r²SCAN gives monoclinic RbMnTiSe3 in P2_1/m (remark: With all its spins parallel, the crystal lies 56 meV per spin above this order in r2SCAN+rVV10, which is far less than in the model. So its spins don't follow the model, and none of these values can be relied on) a magnetic ordering temperature in the mean-field approximation of 671 K, a Curie–Weiss temperature of -391 K, a magnon band width of 388 meV, a fastest spin-wave speed of 32 km s⁻¹ and a magnon velocity (minimum) of 2.1 km s⁻¹.